Computed values

Formula, Space group, Theory, Remark, Result
NaTiSe2, R-3m, r2SCAN+rVV10, -, ρ_calc 4.55 g/cm3; energy above the convex hull of competing phases -44 meV per atom; E_coh 4.26 eV per atom; electronic density of states at the Fermi level N(E_F) 0.27 per eV per atom
ordered ThI0.5Cl3.5, C2, r2SCAN+rVV10, -, ΔH_f -2.39 eV per atom
Ca2Co3Ge5, Ibam, r²SCAN, -, total magnetic moment per atom 0.11 μB per atom
Li3CoBr2Cl3, C2/m, r2SCAN+rVV10, -, ρ_calc 3.30 g/cm3; E_coh 3.46 eV per atom
VSb2, I4/mcm, GGA-PBEsol, -, ΔH_f -0.13 eV per atom
florenskyite (TiFeP), -, r²SCAN, -, volume per atom 12.6 Å³ per atom
CoMnFe2O6, R3, r2SCAN+U, -, volume per atom 9.9 Å³ per atom
HfCuSbO, P4/nmm, HSE, -, calculated energy band gap 0.22 eV
FeTiO3Br, Pmm2, r2SCAN+U+rVV10, -, maximum local moment m_max 3.80 Bohr magnetons; magnetic polarization J 0.00 T; E(lowest non-FM order) − E(FM) -113 meV per magnetic atom
anti-Ruddlesden–Popper Ba4As2O, I4/mmm, r2SCAN+rVV10, -, ρ_calc 5.23 g/cm3; energy above the convex hull of competing phases -28 meV per atom; E_coh 4.36 eV per atom
Sr2CrWO6, Fm-3m, r²SCAN, -, ρ_calc 7.02 g/cm3; E_coh 6.03 eV per atom; electronic density of states at the Fermi level N(E_F) 0.16 per eV per atom
Sr2FeTeO6, P21/c, r2SCAN+U, -, maximum local moment m_max 3.40 Bohr magnetons; magnetic polarization J 0.00 T; E(lowest non-FM order) − E(FM) -21 meV per magnetic atom
CsTlBa2I6, Pmn21, GGA-PBE, -, total magnetic moment per atom 0.00 μB per atom
Tm3ScO6, R-3, GGA-PBE, -, ρ_calc 7.82 g/cm3; energy above the convex hull of competing phases -2 meV per atom
BaV2H6, Fd-3m, r²SCAN, -, volume per atom 10.7 Å³ per atom
Li2Mo3Te7I6, P3, r2SCAN+D4, -, volume per atom 37.0 Å³ per atom
Fe2VAl, Fm-3m, GGA-PBEsol, -, ΔH_f -0.45 eV per atom
BaCuF4, I4/mcm, r2SCAN+rVV10, -, ρ_calc 4.76 g/cm3; energy above the convex hull of competing phases 37 meV per atom; E_coh 4.69 eV per atom
Mn3Fe2F12, P2, r2SCAN+U, -, volume per atom 12.6 Å³ per atom
CaFe2O4, P-1, r2SCAN+U, -, total magnetic moment per atom 0.00 μB per atom
Na2SiSe3, Cc, r²SCAN, -, volume per atom 25.9 Å³ per atom
LuNpSe4, P21/m, r2SCAN+rVV10, -, maximum local moment m_max 3.40 Bohr magnetons; abs((N_↑ − N_↓)/(N_↑ + N_↓)) at E_F 85 %
LiBO2, Pna21, a fit to the RPA's screening (on r2SCAN's bands), -, reciprocal screening length 1.54 Å⁻¹
YMg7, Cmcm, GGA-PBE, -, total magnetic moment per atom 0.00 μB per atom
KBaLaI6, P-31c, HSE, -, calculated direct band gap 4.40 eV
Fe3O2F5, C2, a study of an altermagnet's splitting in HSE06 (with r2SCAN+U's k-mesh correction), from a coarse k-mesh, HSE06-calculated average altermagnetic (AM) splitting of opposite-spin bands 0.064 eV
K2Li4O3, P4/nmm, r²SCAN, -, B_0 41 GPa
Rb5Co2S5, P21/m, r²SCAN, -, volume per atom 32.0 Å³ per atom
CsTlI4, P6222, GGA-PBE, -, calculated direct band gap 1.09 eV
BaLaScO4, P21, HSE, -, calculated direct band gap 5.32 eV
Li2CoTiO4, C2, r2SCAN+U, -, ΔH_f -2.42 eV per atom
β-LiAl, Fd-3m, r²SCAN, -, B_0 50 GPa